Computed values

* MgAgCu₂(100) [I4̄m2, No. 119], 3.8 Å thick: HSE calculated band gap E_g 0.00 eV
* Mn₂GeBr₆ [C2/m, No. 12], ultrathin sheet, layer count 1: HISS calculated band gap E_g 4.24 eV
* In₆Ga₂PtO₈ [Fm3̄m, No. 225]: HISS+SOC calculated band gap E_g 2.02 eV
* ZrIn₂, (001)-oriented slab, thickness: approx. 14 Å: r²SCAN calculated band gap E_g 0.00 eV
* KNaSrCaBr6 [R3]: DD-r2SCANH calculated band gap E_g 7.42 eV
* SrPt₂Ge(101̄0) [P6₃/mmc, No. 194], 7.5 Å thick: r2SCAN+SOC calculated band gap E_g 0.00 eV
* K₂Li₂HfSe₄ [C2/m, No. 12]: r²SCAN calculated band gap E_g 1.41 eV
* ordered Zr₀.₅Ti₀.₅Si₂(110) [Pmma, No. 51], 7.6 Å thick: HSE calculated band gap E_g 0.00 eV
* B-tantalum pentoxide(001), 13.4 Å thick: GGA-PBEsol calculated band gap E_g 2.69 eV; vs lab value: bulk Ta2O5 (phase not stated): band gap 4.0 eV
* Po2Bi2Se [C2/m]: B3PW91 calculated band gap E_g 0.25 eV
* ScPd₄Ga₂Al [R3̄m, No. 166]: rev-vdW-DF2 calculated band gap E_g 0.00 eV
* Pb2SnSSe2 [P-3m1]: HSE calculated band gap E_g 0.41 eV